First-principles data

When gaseous Hf(NCO) (name: (isocyanato)hafnium) is calculated with CCSD(T)//ωB97X-D3(BJ) (remark: not checked against measurements), the vertical ionization potential is 7.02 eV, the adiabatic IE is 6.78 eV, the vertical EA is 0.45 eV, the EA_ad is 0.52 eV and the first VDE of the corresponding monoanion is 0.67 eV.